{"compound": "L12 Pt3Sc", "space_group": "Pm-3m", "method": "SCAN", "density of states N(E) averaged over approximately E_F ± 0.2 eV [states/eV per atom]": 0.599, "mean Fermi velocity ⟨v_F⟩ [10⁵ m/s]": 4.293}
{"compound": "NbMo3N4", "space_group": "P-6m2", "method": "MACE-MPA-0 (machine-learned potential)", "remark": "without LO-TO splitting", "top zone-centre optical mode [1/cm]": 609}
{"compound": "AlB2-type titanium diboride", "method": "DFT (PBE)", "formation energy from the elements [eV/atom]": -1.06, "measured": "formation enthalpy -305 kJ/mol (hexagonal)"}
{"compound": "CaZn2P2", "space_group": "P-3m1", "method": "revTPSS", "electron effective mass m* [mₑ]": 0.32}
{"compound": "BeZn2S2Se", "space_group": "P3m1", "method": "DFT (PBEsol)", "directional harmonic mean hole mass ⟨1/m_h*⟩⁻¹ [mₑ]": 0.352, "arithmetic mean of the Voigt and Reuss shear moduli [GPa]": 36.59, "E_VRH [GPa]": 94.83, "single-crystal elastic constant C11 [GPa]": 128.5, "single-crystal elastic constant C12 [GPa]": 51.17}
{"compound": "Cs4Cl3F", "space_group": "Pm-3m", "method": "DFT (r2SCAN)", "remark": "doubtful: it includes the strain energy of another functional's geometry", "mixing enthalpy with respect to Fm-3m CsF and Fm-3m CsCl [meV atom⁻¹]": 63.59}
{"compound": "epsilon-HfH2", "space_group": "I4/mmm", "method": "DFT (PBEsol)", "density of states N(E) averaged over approximately E_F ± 0.2 eV [states/eV per atom]": 0.167, "mean Fermi velocity ⟨v_F⟩ [10⁵ m/s]": 5.184, "arithmetic mean of the Voigt and Reuss shear moduli [GPa]": 34.81, "E_VRH [GPa]": 97.26, "single-crystal elastic constant C11 [GPa]": 257.7, "single-crystal elastic constant C12 [GPa]": 114.4}
{"compound": "MgZn2Se3", "space_group": "I-4m2", "method": "DFT (PBEsol)", "θ_D from elastic constants [K]": 257.9}
{"compound": "alpha-NbPd3", "method": "DFT (LDA)", "density of states N(E) averaged over approximately E_F ± 0.2 eV [states/eV per atom]": 0.460, "mean Fermi velocity ⟨v_F⟩ [10⁵ m/s]": 4.692}
{"compound": "W2IrCu", "space_group": "Pmm2", "system": "on the lattice of W2IrPt", "method": "DFT (PBE)", "density of states N(E) averaged over approximately E_F ± 0.2 eV [states/eV per atom]": 0.666, "mean Fermi velocity ⟨v_F⟩ [10⁵ m/s]": 3.892}
{"compound": "NaInSe2", "space_group": "R-3m", "method": "DFT (PBE)", "arithmetic mean of the Voigt and Reuss shear moduli [GPa]": 23.34, "E_VRH [GPa]": 57.99, "single-crystal elastic constant C11 [GPa]": 81.50, "single-crystal elastic constant C12 [GPa]": 25.75, "single-crystal elastic constant C13 [GPa]": 18.46}
{"compound": "ScNi2Si2", "space_group": "I4/mmm", "method": "DFT (LDA)", "atomic volume [A^3/atom]": 13.2}
{"compound": "Heusler ScCu2Ga", "space_group": "Fm-3m", "method": "DFT (PBEsol)", "single-crystal elastic constant C44 [GPa]": 64.92, "Poisson's ratio (Voigt–Reuss–Hill average)": 0.339, "polycrystalline longitudinal sound velocity [km s⁻¹]": 5.012, "speed of sound (shear waves, polycrystal) [km s⁻¹]": 2.476, "θ_D from elastic constants [K]": 341.7}
{"compound": "fcc iridium", "space_group": "Fm-3m", "system": "-1.5% equibiaxial strain in (001)", "method": "DFT (r2SCAN)", "basal-plane ρλ [10⁻¹⁶ Ω m²]": 3.746, "bulk resistivity × MFP, c direction [10⁻¹⁶ Ω m²]": 3.480, "elastic strain energy [meV atom⁻¹]": 14.69, "average in-plane stress (σ_xx + σ_yy)/2 (tensile > 0) [GPa]": -11.36}
{"compound": "BaAl4", "space_group": "Fmmm", "method": "hybrid DFT (HSE06)", "computed E_g [eV]": 0.00}
{"compound": "Ti2Mo3", "space_group": "R-3m", "method": "BLYP", "density of states N(E) averaged over approximately E_F ± 0.2 eV [states/eV per atom]": 0.996}